Experimentally, unstrained NbC (Fm-3m) has a zone-centre TO phonon of 17 THz (zone-centre optical mode, TO and LO not distinguished). rock-salt NbC (+0.8% equibiaxial strain in (001)) was studied in PBEsol (remark: without LO-TO splitting), where its highest zone-center phonon equals 552 cm-1. Sc2Se3 (space group R-3m) was studied in MACE-MPA-0+D3(BJ) (machine-learned potential) (remark: without LO-TO splitting), where its highest zone-center phonon equals 289 cm-1. C15 HfNi2 (space group Fd-3m) was studied in r2SCAN (remark: without LO-TO splitting), where its highest zone-center phonon equals 356 cm-1. A 2D form of WSeTe (-0.5% in-plane biaxial strain) was studied in PBEsol (remark: without LO-TO splitting), where its highest zone-center phonon equals 285 cm-1.